{"compound": "Hf(NMe2)4 adsorbed on hydroxylated monoclinic ZrO2(-111), with 4.5 bridging OH per nm²", "system": "undissociated, 0.75 molecules/nm²", "method": "r2SCAN+rVV10", "remark": "a bond of the surface opens", "shortest bond from adsorbate N to surface Zr [Å]": 2.42, "shortest bond from adsorbate Hf to surface O [Å]": 2.16, "shortest hydrogen bond (O-H···N, from the surface's H to the acceptor) [Å]": 1.92, "largest change in Hf-N bond length on adsorption [Å]": 0.285, "largest change in C-N bond length on adsorption [Å]": 0.030, "largest change in C-H bond length on adsorption [Å]": -0.012}